Task: estimate the DFT-r2SCAN result for Pd$_{6}$Se in P4/mmm (face: (0 0 1)).
Answer: (001) surface energy (lowest-energy termination) 0.27 J m-2 and (001) work function for the energetically most favorable termination 4.80 eV

Task: estimate the r2SCAN+rVV10 result for BaO (barium oxide) in F-43m (face: (0 0 1)).
Answer: (001) surface energy (lowest-energy termination) 0.87 J m-2

Task: estimate the DFT-r2SCAN result for Sc$_{4}$CO$_{3}$ in I4/mmm (face: (0 0 1)).
Answer: (001) surface energy (lowest-energy termination) 1.26 J m-2

Task: estimate the DFT-r2SCAN result for SiO$_{2}$ (silica) in I4/mmm (face: (0 0 1)).
Answer: (001) surface energy (lowest-energy termination) 0.79 J m-2

Task: estimate the DFT-r2SCAN result for Hf$_{5}$W$_{2}$C$_{6}$O$_{2}$ in R-3m (face: (0 0 1)).
Answer: (001) surface energy (lowest-energy termination) 2.17 J m-2 and (001) work function for the energetically most favorable termination 3.86 eV

Q: What does DFT-r2SCAN give for Tm$_{6}$ZnSb$_{2}$ in P-62m (face: (0 0 1))?
A: The (001) surface energy (lowest-energy termination) is 0.98 J m-2 and the (001) work function for the energetically most favorable termination is 3.34 eV.

Task: estimate the DFT-r2SCAN result for BaYSc$_{4}$Te$_{8}$ in P2/m (face: (0 0 1)).
Answer: (001) surface energy (lowest-energy termination) 0.38 J m-2

Q: What does DFT-r2SCAN give for LaYAl$_{2}$O$_{6}$ in Pbcm (face: (0 0 1))?
A: The (001) surface energy (lowest-energy termination) is 1.53 J m-2.

Task: estimate the DFT-r2SCAN result for YZr$_{2}$VO$_{8}$ in I-42m (face: (0 0 1)).
Answer: (001) surface energy (lowest-energy termination) 0.79 J m-2

Q: What does DFT-r2SCAN give for Sr$_{2}$Ta$_{2}$O$_{7}$ (strontium pyrotantalate) in Fd-3m (face: (0 0 1))?
A: The (001) surface energy (lowest-energy termination) is 1.09 J m-2.